Computed values

transition-state theory on rev-vdW-DF2//r2SCAN+rVV10 gives the etch step (*O)2Si(CH3)2 + H2O(g) → (*O)Si(CH3)2(OH) + *OH (H2O breaking the Si-O back bond) on amorphous SiO2 with a surface Si-CH3 density of 4.1 nm⁻² (Si center, neighbors before reaction O (1.64 Å), O (1.65 Å), C (1.84 Å) and C (1.85 Å), scission of the 1.64 Å bond, 1.45 nm² cell) (remark: r2SCAN+rVV10 missed its lab check on barriers; a higher saddle may lie on the way; may include the release of crowding strain; one patch of a glass that a learned potential made; one site of one small amorphous model) a log10 of the forward rate per vacant site (s⁻¹) from the gas at a reactant partial pressure of 1 Torr and 25 °C of -15.1, a log10 of the forward rate per vacant site (s⁻¹) from the gas at a reactant partial pressure of 1 Torr and 250 °C of -7.7, a log10 of the forward rate per vacant site (s⁻¹) from the gas at a reactant partial pressure of 1 Torr and 600 °C of -3.6, a log10(k/s⁻¹) for barrier crossing from the adsorbed state at 25 °C of -11.5, a log10(k/s⁻¹) for barrier crossing from the adsorbed state at 250 °C of -1.7 and a log10(k/s⁻¹) for barrier crossing from the adsorbed state at 600 °C of 3.5. DFT-r2SCAN predicts that a Ga atom (bonded to 5 O; 2.57 Å from the defect) at interstitial H (charge +1; as a hydroxyl; nearest metals Zn at 2.4 Å, Ga at 2.6 Å, Ga at 2.6 Å, Zn at 2.8 Å and Zn at 2.8 Å) in amorphous Ga-Zn-O with Ga:Zn = 5:1 (remark: not checked against measurements; a learned potential made the glass; without the cell's charged background, about 0.2 eV higher per unit of positive charge; with the core hole its sign may differ) has an initial-state Ga 1s core-level shift (CLS) from the mean Ga binding energy in the defect-free film of 0.08 eV and a Ga 1s BE shift (initial state only, same atom, defective minus pristine) of 0.32 eV. ωB97M(2)//PBE0-D3(BJ) gives the gas-phase reaction PCl3 → PCl2 + Cl a bond dissociation enthalpy at 298 K of 319.1 kJ/mol. LAK on r2SCAN geometries predicts that an O atom (bonded to 1 In and 3 Zn at 1.93 to 2.08 Å) in amorphous indium gallium zinc oxide with an atomic ratio of In:Ga:Zn = 5:1:6 (no defects, quench #2) (remark: such values missed their lab check; a learned potential made the glass) has a C_Q (e²qQ/h) of ¹⁷O of 2.42 MHz. r2SCAN+rVV10 predicts that the Al(111)/wz-Al0.67Sc0.33N(0001)/Al(111) heterostructure under short-circuit conditions (8 cation planes thick, ordered alloy with zigzag chains of the rarer cation, fcc Al strained to fit the film, abrupt single-domain model, with 1/3 H added for each outermost cation at its top interface, polarized toward the top interface) (remark: not checked against measurements; an electrode reconstructed; an electrode reconstructed in the reference capacitor; includes any change in the interface's reconstruction) has an energy change from the stoichiometric interface (relative to H2 at 0 K, uncorrected) of -0.12 eV per H added. r2SCAN ΔSCF on r2SCAN+rVV10 geometries gives a C atom (bonded to 3 C and Ru; one of 2 alike) of intact adsorbed tricarbonyl(2,3-dimethylbutadiene)ruthenium on pristine W(110) (θ = 0.88 nm⁻²) (remark: not checked against measurements; at best metastable, as a reacted form is lower; a charge-transfer final state, so the main line may lie higher) a core-level C 1s binding-energy shift (relative to C bonded to 3 C and Ru in gaseous Ru(dmbd)(CO)3, after adding the adsorbate-free surface's work function) of -1.15 eV and a final-state (screening) part of the C 1s shift (relative to C bonded to 3 C and Ru in gaseous Ru(dmbd)(CO)3, after adding the adsorbate-free surface's work function) of -1.93 eV. r2SCAN+rVV10//rev-vdW-DF2 gives the loss of one H atom from adsorbed (CH3)3CNH2 to the N/Ti-terminated TiN(100) surface, leaving (CH3)3CNH* and H* (remark: not checked against measurements) a reaction energy with each species adsorbed separately of 0.51 eV. HSE06 on r2SCAN geometries gives an O atom (bonded to 2 In and 2 Ga at 1.92 to 2.29 Å) in amorphous indium gallium zinc oxide with an atomic ratio of In:Ga:Zn = 2:1:1 (no defects, quench #7) (remark: such values missed their lab check; a learned potential made the glass) a C_Q (e²qQ/h) of ¹⁷O of 2.12 MHz. LAK + Landauer transport gives the bcc Mo(110) / Mo-terminated W5Si3-type Mo5Si3(110) junction (stacking from bottom to top, 18:4 coincidence cell, strain ≤ 1.8%, close-packed rows rotated by 7° from one crystal to the next) (remark: the same calculation in r2SCAN missed its lab check on sharp joins of pure metals; an idealized interface) an ASR (area-specific resistance) of 2.78 fΩ m², a mean electron reflectivity seen from the lower Mo of 78.4 %, a R̄ (incident from the upper Mo5Si3) of 50.7 % and a G/A (Landauer) of 0.2324 ×10¹⁵ S/m². RPBE on r2SCAN geometries predicts that one impact of a neutral 50 eV Ar atom on Si0.5Ge0.5(100)-(2×1), with one Cl on each dimer atom (incident along the normal, aimed at a point 0.1 Å from the middle of the widest gap between the top atoms, on a line that passes 1.85 Å from Ge 1.2 Å below the top and 0.23 Å from Ge 2.5 Å below the top, slab at 0 K, at the moment of the greatest force on the projectile) (remark: not checked against measurements; one trajectory, not a mean) has a P.E. w.r.t. the resting slab and a non-interacting projectile of 34.80 eV. ωB97M-V//r2SCAN+rVV10 gives clean alpha-phase Al2O3(0001) substrate after SiH2 adsorption (coverage 0.73 per nm², reacted: split into Si (on O) and 2 × H (on Al), 2 Si-H bonds opened) (remark: not checked against measurements; other products may be lower) a reaction energy for chemisorption from the gas, with reaction at the surface (negative = exothermic) of -3.55 eV. ωB97X-D3(BJ) gives gaseous SiMe2(NC4H8)⁻ (singlet, anion of: dimethyl(pyrrolidino)silicon) a minimum Si–C distance between central atom and ligand of 1.943 Å, a maximum centre-to-ligand Si–C distance of 1.956 Å, an interatomic distance d(Si-N) of 1.824 Å, a C–Si–C interatomic angle of 97 degrees, a smallest C–Si–N bond angle of 99 degrees and a largest C–Si–N bond angle of 101 degrees. DFT-r2SCAN predicts that substitutional Ag on the Ta site in amorphous Ta4N (averaged over sites) (remark: not checked against measurements; a learned potential made the glass; only 2 sites gave a value; sites were chosen for an easy hop of the host's atom) has an Em into a neighbouring V_Ta of 0.89 eV and an activation energy of the vacancy hop relative to that of Ta itself (difference in barriers minus vacancy binding) of -0.27 eV. r2SCAN+rVV10 predicts that Zn/Nb co-substituted wurtzite GaN with cation-site fractions of 16.7% Zn and 8.33% Nb (cell relaxed to zero stress, single Ga36Zn8Nb4N48 SQS, all units switched together via the layered hexagonal phase) (remark: not checked against measurements) has a polarisation switching barrier of 367.1 meV per formula unit, an end-point energy difference of the switching path (final minus initial) at fixed dopant arrangement of 1.8 meV per formula unit and a Ps = ΔP/2 along the c axis of 131.4 μC/cm². r2SCAN-D4//ωB97X-D3(BJ) gives gaseous BEt (name: ethylboron) (remark: not checked against measurements) a first adiabatic ionization energy (cation relaxes to a rearranged structure) of 7.98 eV. scalar-relativistic MP2 predicts that an isolated pair of neutral Mg and Ar atoms (lowest electronic state found, head-on collision, by centre-of-mass energy) (remark: not checked against measurements) has an apsis of the collision at 1000 eV of 0.4094 Å and an apsis of the collision at 3000 eV of 0.2468 Å.